Calculated properties

* diffusion of the Ir vacancy in bulk CsCl-type IrAl: RPBE (remark: not checked against measurements) barrier to migration 4.24 eV
* MgO in Fm-3m, As migration by the interstitial mechanism, path: the lowest for long-range travel, charge -1: hybrid DFT (HSE06) (remark: not checked against measurements) activation barrier for hopping 1.01 eV, migration volume (positive if pressure raises the barrier) 3.7 Å³, biaxial strain sensitivity of the activation energy for migration, (001) plane, tension positive, signed minimum over orientations -159 meV/%, maximum ∂E$_{m}$/∂ε$_{biax}$ over orientations, (001) plane, tensile strain positive 1 meV/%, minimum strain derivative of the migration barrier over orientations, uniaxial stress along [110] (tensile strain positive) -162 meV/%, maximum strain derivative of the migration barrier over orientations, uniaxial stress along [110] (tensile strain positive) 10 meV/%
* cubic HfN in Fm$\bar{3}$m, interstitial cobalt diffusion: optB86b-vdW on r2SCAN geometries (remark: not checked against measurements) activation energy for migration in three dimensions 0.22 eV, formation energy of the highest transition state for Co migration, referenced to bulk Co 6.66 eV, energy of the true interstitial relative to the lowest-energy configuration, in which it occupies a host site 0.07 eV, migration barrier for purely interstitial diffusion, without occupying a host lattice site 0.16 eV
* W5Si3 in I4/mcm, W vacancy: DFT-PBEsol (remark: the same calculation in r2SCAN missed its lab check on diffusion in compounds) in-plane migration energy E$_{m}$ (⊥ c) 4.53 eV, Q⊥c (formation plus migration), stoichiometric crystal at 300 °C 5.11 eV, migration energy E$_{m}$ (∥ c) 2.80 eV, defect formation energy plus migration barrier along the c axis, stoichiometric crystal at 300 °C 3.38 eV
* silicon adatom on a (111)-oriented, Si/Zr-terminated surface of CrB-structure ZrSi, unreconstructed surface, lowest-energy termination: RPBE (remark: the same calculation in r2SCAN missed its lab check on pure metals' adatoms; the path runs obliquely to this direction) diffusion barrier E$_{m}$ along [1$\bar{1}$0] 0.76 eV, diffusion activation energy parallel to [1$\bar{1}$0], including the defect formation energy, for the stoichiometric crystal at 300 °C 1.15 eV, barrier height for migration crosswise to [1$\bar{1}$0] 0.76 eV, effective diffusion barrier across [1$\bar{1}$0], formation energy plus migration barrier, stoichiometric crystal at 300 °C 1.15 eV
* Cu adatom on the (311) surface of fcc Cu, larger supercell (165 sites), unreconstructed surface: RPBE (remark: the same calculation in r2SCAN missed its lab check) diffusion barrier E$_{m}$ along [0$\bar{1}$1] 0.28 eV, barrier height for migration crosswise to [0$\bar{1}$1] 0.84 eV
* zinc blende SiGe in F$\bar{4}$3m, interstitial gold diffusion, an ordered alloy, path: the lowest for long-range travel, charge -1: hybrid DFT (HSE06) (remark: not checked against measurements) activation barrier for hopping 0.88 eV
* Mo5Si3 in I4/mcm, Si on Mo's site paired with one Mo vacancy: DFT-PBEsol (remark: the same calculation in r2SCAN missed its lab check on diffusion in compounds; a lower path may exist) in-plane migration energy E$_{m}$ (⊥ c) 4.01 eV, Q⊥c (formation plus migration), stoichiometric crystal at 300 °C 6.74 eV, activation energy for basal migration, measured from the lowest-lying metastable configuration on the path 3.78 eV
* tetragonal TiAlN$_{2}$ in I4$_{1}$/amd, ruthenium diffusion via vacancies, atomically ordered alloy, impurity substituting for nitrogen and paired with a vacant nitrogen site: optB86b-vdW on r2SCAN geometries (remark: not checked against measurements; a lower path may be missing; activation energies built on it missed their lab check) activation energy for migration in three dimensions 3.55 eV, maximum saddle-point energy of the dopant-moving jumps, with the lowest dopant–vacancy pair as zero 3.55 eV
* Al vacancy on Al-terminated L10 TiAl(100), unreconstructed surface, lowest-energy termination: DFT-PBEsol (remark: the same calculation in r2SCAN missed its lab check on pure metals' adatoms) diffusion barrier E$_{m}$ along [010] 0.87 eV, diffusion activation energy parallel to [010], including the defect formation energy, for the stoichiometric crystal at 300 °C 1.86 eV, barrier height for migration crosswise to [010] 1.84 eV, effective diffusion barrier across [010], formation energy plus migration barrier, stoichiometric crystal at 300 °C 2.83 eV
* beta-Si$_{3}$N$_{4}$ in P6$_{3}$/m, interstitial bromine diffusion, path: the lowest for long-range travel along one line, charge +1: DFT-PBEsol (remark: not checked against measurements) activation barrier for hopping 0.25 eV, migration volume (positive if pressure raises the barrier) -1.3 Å³, strain derivative of the migration barrier for biaxial strain in the (001) plane (tensile positive) 33 meV/%, minimum strain derivative of the migration barrier over orientations, uniaxial stress along [100] (tensile strain positive) -95 meV/%, maximum strain derivative of the migration barrier over orientations, uniaxial stress along [100] (tensile strain positive) 99 meV/%
* cubic WN in Pm$\bar{3}$m, interstitial cobalt diffusion: HSE06 on r2SCAN geometries (remark: not checked against measurements; a lower path may be missing; a hybrid on so coarse a k-mesh is unreliable in a metal) activation energy for migration in three dimensions 6.46 eV
* Nb atom adsorbed on the Al-terminated (103) surface of D0_22 Al$_{3}$Nb, unreconstructed surface, lowest-energy termination: RPBE (remark: the same calculation in r2SCAN missed its lab check on pure metals' adatoms; its lowest form is Nb on Al's site plus Al adatom; uses lower magnetic states in which it wasn't relaxed; this ideal face wouldn't be stable in equilibrium) diffusion barrier E$_{m}$ along [010] 1.18 eV, diffusion activation energy parallel to [010], including the defect formation energy, for the stoichiometric crystal at 300 °C 2.31 eV, saddle-point energy for hopping along [010], referenced to the unreconstructed defect 0.88 eV
* diffusion of the Si self-interstitial along the coincidence interface of tetragonal MoSi2(110) with N-terminated TiN(111), 4:9 coincidence cell, rotation angle 0.1°, TiN strained by 0.9% and 0.6%: DFT (r2SCAN) (remark: this method missed its lab check; an idealized interface) diffusion barrier along [$\bar{1}$11] 0.81 eV, in-plane migration barrier perpendicular to [$\bar{1}$11] 0.81 eV, lowest-direction migration energy relative to bulk 0.39 eV, migration barrier in the easiest direction minus the bulk's, plus the segregation energy -5.53 eV
* diffusion of the Ru self-interstitial along the Σ7 (321)[-111] symmetric tilt grain boundary in CsCl-type RuAl: RPBE (remark: not checked against measurements; may depend on the cell's width) diffusion barrier along [1$\bar{4}$5] 1.46 eV, lowest-direction migration energy relative to bulk 0.29 eV, migration barrier in the easiest direction minus the bulk's, plus the segregation energy -2.94 eV
* cubic Nb in Im$\bar{3}$m, interstitial ruthenium diffusion: optB86b-vdW on r2SCAN geometries (remark: not checked against measurements; activation energies built on it missed their lab check) activation energy for migration in three dimensions 0.10 eV